Within Boltzmann equation in PET-MAD, on a structure that the potential relaxed and DFT didn't, tetragonal Li2 Mg1 S4 Si1 (space group I4̄2m) (temperature: 300) is found to have an average phonon thermal conductivity at room temperature from Boltzmann transport with an ML potential of 14.35 W m⁻¹ K⁻¹, a largest principal value of the lattice thermal conductivity tensor at room temperature (machine learning interatomic potential, phonon BTE) of 16.38 W m⁻¹ K⁻¹, a smallest eigenvalue of κ_lat (ML potential, phonon BTE, T = 300 K) of 10.29 W m⁻¹ K⁻¹, a ratio of largest to smallest principal lattice thermal conductivity at room temperature from the phonon Boltzmann equation with a machine-learnt potential of 1.59, an average lattice thermal conductivity without isotope scattering at room temperature from the Boltzmann transport equation with a machine-learned interatomic potential of 14.68 W m⁻¹ K⁻¹ and a mean relative phonon linewidth at room temperature (BTE, machine-learning potential) of 0.81 %.
Within Boltzmann equation in PET-OMat, on a structure that the potential relaxed and DFT didn't, trigonal Dy2 O3 (space group P3̄m1) (temperature: 300) is found to have an average phonon thermal conductivity at room temperature from Boltzmann transport with an ML potential of 4.18 W m⁻¹ K⁻¹, a largest principal value of the lattice thermal conductivity tensor at room temperature (machine learning interatomic potential, phonon BTE) of 4.20 W m⁻¹ K⁻¹, a smallest eigenvalue of κ_lat (ML potential, phonon BTE, T = 300 K) of 4.16 W m⁻¹ K⁻¹, a ratio of largest to smallest principal lattice thermal conductivity at room temperature from the phonon Boltzmann equation with a machine-learnt potential of 1.01, an average lattice thermal conductivity without isotope scattering at room temperature from the Boltzmann transport equation with a machine-learned interatomic potential of 4.19 W m⁻¹ K⁻¹ and a mean relative phonon linewidth at room temperature (BTE, machine-learning potential) of 4.00 %.
NiGeO3 (space group P21/c) (temperature: 300) was studied in Boltzmann equation in PET-OMat, on a structure that the potential relaxed and DFT didn't, where its average phonon thermal conductivity at room temperature from Boltzmann transport with an ML potential equals 6.48 W m⁻¹ K⁻¹, its largest principal value of the lattice thermal conductivity tensor at room temperature (machine learning interatomic potential, phonon BTE) equals 8.30 W m⁻¹ K⁻¹, its smallest eigenvalue of κ_lat (ML potential, phonon BTE, T = 300 K) equals 5.22 W m⁻¹ K⁻¹, its ratio of largest to smallest principal lattice thermal conductivity at room temperature from the phonon Boltzmann equation with a machine-learnt potential equals 1.59, its average lattice thermal conductivity without isotope scattering at room temperature from the Boltzmann transport equation with a machine-learned interatomic potential equals 6.55 W m⁻¹ K⁻¹ and its mean relative phonon linewidth at room temperature (BTE, machine-learning potential) equals 1.63 %.
Within Boltzmann equation in PET-MAD, on a structure that the potential relaxed and DFT didn't, trigonal Co2 Mg1 Sb3 Ti1 V1 (space group P3m1) (temperature: 300) is found to have an average phonon thermal conductivity at room temperature from Boltzmann transport with an ML potential of 2.86 W m⁻¹ K⁻¹, a largest principal value of the lattice thermal conductivity tensor at room temperature (machine learning interatomic potential, phonon BTE) of 3.30 W m⁻¹ K⁻¹, a smallest eigenvalue of κ_lat (ML potential, phonon BTE, T = 300 K) of 1.98 W m⁻¹ K⁻¹, a ratio of largest to smallest principal lattice thermal conductivity at room temperature from the phonon Boltzmann equation with a machine-learnt potential of 1.67, an average lattice thermal conductivity without isotope scattering at room temperature from the Boltzmann transport equation with a machine-learned interatomic potential of 2.88 W m⁻¹ K⁻¹ and a mean relative phonon linewidth at room temperature (BTE, machine-learning potential) of 1.74 %.
Within Boltzmann equation in PET-MAD, on a structure that the potential relaxed and DFT didn't, Cs2Cd2Te3 (space group C2/c) (temperature: 300) is found to have an average phonon thermal conductivity at room temperature from Boltzmann transport with an ML potential of 0.36 W m⁻¹ K⁻¹, a largest principal value of the lattice thermal conductivity tensor at room temperature (machine learning interatomic potential, phonon BTE) of 0.44 W m⁻¹ K⁻¹, a smallest eigenvalue of κ_lat (ML potential, phonon BTE, T = 300 K) of 0.31 W m⁻¹ K⁻¹, a ratio of largest to smallest principal lattice thermal conductivity at room temperature from the phonon Boltzmann equation with a machine-learnt potential of 1.41, an average lattice thermal conductivity without isotope scattering at room temperature from the Boltzmann transport equation with a machine-learned interatomic potential of 0.37 W m⁻¹ K⁻¹ and a mean relative phonon linewidth at room temperature (BTE, machine-learning potential) of 4.40 %.
monoclinic Al6 Ga4 Ge1 O20 Pb3 (space group C2/m) (temperature: 300) was studied in Boltzmann equation in PET-MAD, on a structure that the potential relaxed and DFT didn't, where its average phonon thermal conductivity at room temperature from Boltzmann transport with an ML potential equals 1.69 W m⁻¹ K⁻¹, its largest principal value of the lattice thermal conductivity tensor at room temperature (machine learning interatomic potential, phonon BTE) equals 1.76 W m⁻¹ K⁻¹, its smallest eigenvalue of κ_lat (ML potential, phonon BTE, T = 300 K) equals 1.58 W m⁻¹ K⁻¹, its ratio of largest to smallest principal lattice thermal conductivity at room temperature from the phonon Boltzmann equation with a machine-learnt potential equals 1.11, its average lattice thermal conductivity without isotope scattering at room temperature from the Boltzmann transport equation with a machine-learned interatomic potential equals 1.70 W m⁻¹ K⁻¹ and its mean relative phonon linewidth at room temperature (BTE, machine-learning potential) equals 2.40 %.
Within Boltzmann equation in PET-OMat, on a structure that the potential relaxed and DFT didn't, SrLaCeN3 (space group P3m1) (temperature: 300) is found to have an average phonon thermal conductivity at room temperature from Boltzmann transport with an ML potential of 4.00 W m⁻¹ K⁻¹, a largest principal value of the lattice thermal conductivity tensor at room temperature (machine learning interatomic potential, phonon BTE) of 4.62 W m⁻¹ K⁻¹, a smallest eigenvalue of κ_lat (ML potential, phonon BTE, T = 300 K) of 2.78 W m⁻¹ K⁻¹, a ratio of largest to smallest principal lattice thermal conductivity at room temperature from the phonon Boltzmann equation with a machine-learnt potential of 1.66, an average lattice thermal conductivity without isotope scattering at room temperature from the Boltzmann transport equation with a machine-learned interatomic potential of 4.01 W m⁻¹ K⁻¹ and a mean relative phonon linewidth at room temperature (BTE, machine-learning potential) of 4.50 %.
Within Boltzmann equation in PET-MAD, on a structure that the potential relaxed and DFT didn't, tetragonal Ag1 As2 Ga3 Se2 (space group P4̄m2) (temperature: 300, grain: 50) is found to have an average phonon thermal conductivity at room temperature from Boltzmann transport with an ML potential of 2.94 W m⁻¹ K⁻¹, an average lattice thermal conductivity without isotope scattering at room temperature from the Boltzmann transport equation with a machine-learned interatomic potential of 2.97 W m⁻¹ K⁻¹, a mean relative phonon linewidth at room temperature (BTE, machine-learning potential) of 2.19 %, a wave-like tunneling fraction of κL at room temperature from the Boltzmann transport equation with a machine learning potential of 3.72 %, a proportion of heat-carrying phonon scattering due to 4-phonon interactions at room temperature (Peierls-Boltzmann equation, machine-learning force field) of 16.9 % and a mean free path above which phonons carry half of the heat at room temperature (Boltzmann transport, machine-learned potential) of 18.8 nm.